First-principles data

Within CCSD(T)//ωB97X-D3(BJ), the vapor-phase elimination of atomic I from MgI(OH) to give Mg(OH) (remark: not checked against measurements) is found to have a D_0 of 3.42 eV. the gas-phase dissociation Pd(allyl)(NH2) → Pd(allyl) + NH2 was studied in CCSD(T)//ωB97X-D3(BJ) (remark: not checked against measurements), where its D_0 equals 3.13 eV.